Computed values

r²SCAN predicts that the Li2HCl(11-20) surface (R-3m) (15.0 Å film) has a shortest interatomic distance of 1.915 Å.

AM05 gives a neutral Si vacancy defect (Vac_Si) (site 8 of 12) in SnGeSi12 (R3m) (56-atom cell, from the pure elements) (remark: doubtful: it includes the strain energy of another functional's geometry) an E_form of 2.99 eV.

r²SCAN gives a (100)-oriented slab of Pd2Au2Bi (about 14 Å thick (on the ordered crystal's own axes), with Cu for the outermost Au) a calculated bandgap of 0.00 eV.

SCAN+rVV10 gives Zr4AuC2As (P-6m2) an electronic density of states near the Fermi level (within about 0.4 eV) of 0.480 states/eV per atom.

HSE06 gives a neutral Zn vacancy defect (Vac_Zn) (site 2 of 2) in MgBeZn2Te4 (P3m1) (32-atom cell, from the pure elements) (remark: doubtful: it includes the strain energy of another functional's geometry) an E_form of 3.17 eV.

r²SCAN+D3(BJ)-ATM predicts that Pt2Cu3 (C2/m) has an electronic density of states near the Fermi level (within about 0.4 eV) of 0.560 states/eV per atom.

optB88-vdW predicts that AuAlS2 (Ibam) has an E_f of -0.86 eV/atom.

HSE06 gives Cd substituting for Zn in ilmenite-type ZnTiO3 (R-3) (12.5% Cd) a calculated widest band gap in the vicinity of the Fermi level of 4.834 eV and a calculated energy gap between occupied and unoccupied states of 4.834 eV. Measurements on undoped ZnTiO3 (R-3) find a band gap of 3.1 eV.

GGA-PBEsol gives the (010) face of orthorhombic gersdorffite (nickel arsenic sulfide) (16.8 Å film) an electronic density of states near the Fermi level (within about 0.2 eV) of 0.571 states/eV per atom.

PET-OMat-S (machine-learned potential) predicts that a neutral Ti-on-Al antisite (Ti_Al) (site 2 of 2) in Sc12TiAl3 (P4/mmm) (32-atom cell, from the pure elements) has an E_form of 1.70 eV.

GGA-PBEsol gives the Mg2YPd4Al(10-10) surface (R-3m) (5.2 Å film) an E_vac − EF of 3.76 eV.

GGA-PBEsol gives a neutral Ge vacancy (site 1 of 2) in Y8Ge5Sn (I-4) (28-atom cell, from the pure elements) an E_form of 3.17 eV.

HSE06 gives Sr4NbSb3O14 (Cm) (remark: doubtful: it includes the strain energy of another functional's geometry) a mixing enthalpy with respect to Cmc21 Sr2Nb2O7 and Cmc21 Sr2Sb2O7 of -6.255 meV atom⁻¹.

HSE12+SOC predicts that the niobium oxide arsenate(100) surface (P4/n) (16.5 Å film) has a calculated bandgap of 4.58 eV.

HSE06 predicts that Hg replacing Cd (Hg_Cd) in Cu2CdSiS4 (I-42m) (1 in 5) has an a of 5.473 Å, a lattice parameter c of 10.39 Å, a mean distance between the dopant and its 4 nearest neighbours of 2.562 Å and a relative change in volume per atom of 0.086 %.

PBE0 predicts that In5AlSb6 (P3m1) has a calculated widest band gap in the vicinity of the Fermi level of 1.141 eV and a calculated energy gap between occupied and unoccupied states of 1.141 eV.

HSE06 gives SrCuCrAs2 (I-4m2) (remark: doubtful: it includes the strain energy of another functional's geometry) an E_f of -0.64 eV/atom.

HSE06 gives Hf2Ni2Ga (P4/mbm) a calculated bandgap of 0.00 eV.

GGA-PBEsol gives IrCo2Al4 (R-3m) an electronic density of states near the Fermi level (within about 0.2 eV) of 0.594 states/eV per atom.

OFR2 predicts that the Mg2Au2Ag3(001) surface (C2/m) (12.9 Å film) (remark: doubtful: it includes the strain energy of another functional's geometry) has a surface energy σ of 1.13 J m⁻².

r²SCAN+rVV10 gives Cd substituting for B in MnB2GeO6 (R-3) (1 in 8) a net μ_spin per cell of 19 μ_B and a maximum spin magnetic moment on a single atom of 4.440 μ_B.

PET-MAD-S 1.6 (machine-learned potential) predicts that L12 NbRu3 (Pm-3m) has a volume per atom of 14.5 Å3/atom.

r²SCAN predicts that a neutral Cu self-interstitial (Cu_i) in CuSnAsS4 (Imma) (28-atom cell) has a displacement d_max of the most displaced host atom of 0.153 Å.

GGA-PBEsol gives a (101)-oriented slab of Mg5PdAg4 (about 13 Å thick ({510} on the underlying cubic axes), with Au for the outermost Ag) an electronic density of states near the Fermi level (within about 0.2 eV) of 0.321 states/eV per atom.

GGA-PBEsol gives the Nd2Fe2O3Se2(100) surface (I4/mmm) (3.9 Å film) a magnetic moment of 1.51 μB/atom.

HSE06 gives Hf2Sn2Ge4SO15 (Cm) (middle pair) (remark: doubtful: it includes the strain energy of another functional's geometry) a pair interaction energy (negative = attractive) of -0.345 eV.

GGA-PBEsol predicts that Pt replacing Sn (Pt_Sn) in zeta′-Au5Sn (12.5% Pt) (remark: doubtful) has an electronic density of states near the Fermi level (within about 0.4 eV) of 0.321 states/eV per atom.

r²SCAN-L predicts that a neutral C vacancy defect (Va_C) (next to 2 Hf, 3 Ta and 1 V) in HfTa4VC4 (P2/m) (30-atom cell, from the pure elements) (remark: doubtful: it includes the strain energy of another functional's geometry) has an E_form of 2.25 eV.

HISS gives Y4Co4Ga (C2/m) a calculated bandgap of 0.00 eV.

PET-OMat-S+D3(BJ) (machine-learned potential) gives Ga replacing Sn (Ga_Sn) in ZrTi2SnS8 (P2/m) (1 in 4) an energy of substitution of 0.15 eV.

PET-OMat-S (machine-learned potential) gives the (11-20) surface of CsReCl6 (R-3) (4.7 Å film) a surface energy σ of 0.03 J m⁻².

LDA predicts that the Mn2Ga2Sn(0001) surface (P-3m1) (14.9 Å film) has an electronic density of states near the Fermi level (within about 0.2 eV) of 0.727 states/eV per atom, a degree of spin polarisation around EF of -33.65 % and a maximum spin magnetic moment on a single atom of 2.431 μ_B.